Computed values

DD-r2SCAN predicts that the hydrogen–tungsten complex (Hᵢ–W_Hf) in monoclinic hafnium oxide in P2₁/c, #14 (most stable geometry for each charge state) (remark: the supercell may bias an open shell's anisotropy; not checked against measurements) has a lowest principal value of the force dipole tensor at defect charge q = +1, Fermi level at the top of the valence band (positive when it dilates the crystal) of -4.5 eV, a median eigenvalue of P_ij for q = +1 and E_F = E_v (positive = lattice expansion) of -2.7 eV and a most positive principal value of the elastic dipole tensor for charge state +1, Fermi level pinned at the VBM (positive for an expansive defect) of 0.9 eV.
ωB97M-V/C-PCM//B3LYP-D4 predicts that the aq. reaction forming TiCl(NH₂)₃ plus Ti(NH₂)₄ from HCl plus Ti(NH₂)₃(NHTi(NH₂)₃) (undissociated species, c = 1 mol/L, pure H2O as implicit solvent only) (remark: checked against only a few measurements) has a Δ_rG(25 °C) of -93.9 kJ/mol.
HSE06 on r2SCAN+rVV10 geometries gives w-AlN:Lu with Lu at 16.7% of cation sites ((0001)-oriented film at +1% biaxial strain, single Al₄₀Lu₈N₄₈ special quasirandom structure) (remark: this method missed its lab check) a theoretical bandgap energy (counting any defect levels) of 4.8 eV.
rev-vdW-DF2 predicts that SiCl₂CH₃* → CH₃* + SiCl₂* on Si-terminated NbSi₂(101̄2) (remark: not checked against measurements) has a ΔE of reaction with adsorbates at infinite separation of -0.06 eV.
r2SCAN+rVV10 predicts that a single Mo adatom on Ru(0001) with 0.25 ML Ag substituted into the top layer (remark: not checked against measurements; the program warned about an electronic state; the slab's magnetism may be an artefact; the added element's arrangement is assumed) has a hopping barrier along the easiest diffusion direction of 2.128 eV.
optB86b-vdW predicts that 1L-ZrSe₂ on polar 1L-Ga₂Se₃ (α-In₂Se₃ type) ((1×1)/(1×1) heterostructure, polar layer lattice-matched by strain, upon switching its polarization from away from to toward ZrSe₂) (remark: not checked against measurements; rough, as the gap is nearly or fully closed) has an area-normalised change in total energy of 0.53 meV Å⁻², a change in valence band alignment (VBM of ZrSe₂ referenced to the polar layer's VBM) of -0.738 eV and an average ESP shift at ZrSe₂ sites relative to polar-layer sites of 0.746 V.
DFT (r2SCAN) predicts that Ru at the coincidence interface of Cu(111) with O-terminated α-quartz SiO2(0001) (substituting on the most compressed Cu site, one solute atom per 0.66 nm², matched at 4:1 surface cells, rotated by 0°, SiO2 strained by 2.8% and 2.8%) (remark: not checked against measurements; an idealized interface, with no sites tried inside the SiO2) has a dopant or impurity segregation energy, bulk Cu substitutional site as zero (negative if trapped) of -0.10 eV.
r2SCAN + transition-state theory with a kT/h prefactor gives a threefold-coordinated Ge with two Si and one Ge neighbours and an unpaired dangling bond, near SiO₂ on relaxed Si₀.₅Ge₀.₅(001) (0.9 Å into the Si0.5Ge0.5 from interface 1, total charge 0, reaction: Ge• + H2O → Ge-OH + H) (remark: one path at one site in one model; the released atom ends up bonded, not free; not checked against measurements) a lg(k_f/s⁻¹), ZPE-corrected, at 125 °C of 3.8 and a lg(k_f/s⁻¹), ZPE-corrected, at 400 °C of 7.8.
PBE0-D3(BJ) predicts that the gas-phase reaction Al(OMe)3 → AlH(OMe)2 + HCHO (remark: not checked against measurements) has a reaction enthalpy change, ΔH_rxn (298 K) of 214.5 kJ/mol and a molar reaction entropy Δ_rS_m at 298 K and 1 bar of 161 J/(mol K).
r2SCAN+rVV10 predicts that the etch step (*O)2Si(OH)2 + HF(g) → (*O)SiF(OH)2 + *OH (HF breaking the Si-O back bond, with a neighbouring group of the surface as the proton's relay) on amorphous SiO₂ surface bearing 4.1 OH per square nanometre (four-coordinate silicon site, initial bond distances to oxygen 1.60, 1.63, 1.64 and 1.64 Å, 1.45 nm² cell) (remark: one patch of a glass that a learned potential made; one site of one small amorphous model; the surface is metastable, as it has a lower form) has a Si-F separation at the saddle point (bond formed in the reaction) of 1.62 Å, a O-H distance at the transition state (a bond that the reaction forms, shorter of two) of 1.01 Å, a O-H distance at the transition state (a bond that the reaction forms, longer of two) of 2.88 Å, an interatomic F-H distance in the activated complex (bond cleaved by the reaction) of 1.57 Å, an interatomic O-H distance in the activated complex (bond cleaved by the reaction) of 0.98 Å and an interatomic Si-O distance in the activated complex (bond cleaved by the reaction) of 2.71 Å.
DFT (r2SCAN) gives the boron–boron complex (B_Al–B_Al) in aluminum nitride (most stable geometry for each charge state) (remark: the pair may not be bound; its two charges lie on unlike sites or axes; not checked against measurements) a donor level (+/0) above E_v of 0.80 eV, a dε(+1/0)/dP, referenced to the VBM of -35 meV/GPa and a d[E_C − ε(+1/0)]/dP of 77 meV/GPa.
r2SCAN+rVV10 predicts that polar orthorhombic (Pca21) Hf0.5Zr0.5O2 with Ce on 6.25% of the cation sites (clamped to the polar phase's (111) plane at 0% biaxial strain, in its own lowest orientation, one quasi-random Hf15Zr15Ce2O64 cell) has an effective coordination number around O of 3.4 and a mean interatomic distance from O to its bonded neighbors of 2.146 Å.